Calculations on Au₂AgPtSr₈ [P2/m, monoclinic] with DFT-r2SCAN yield a ρλ product along the least favorable axis of 44.4 ×10⁻¹⁶ Ω m².